Computed values

At the r2SCAN level, SnTe<sub>2</sub>(110) surface (space group Pa-3, no. 205) (5.3 Å thin film) shows an electron affinity of 3.9 eV. In the lab, Zn2SiO4 (R-3) shows a formation enthalpy of -1584 kJ/mol, or -2.345 eV/atom (willemite, 298 K). At the SevenNet-0 (machine-learned potential) level, Zn<sub>2</sub>SiO<sub>4</sub> (space group R-3, no. 148) shows a formation energy per atom of -2.1 eV/atom.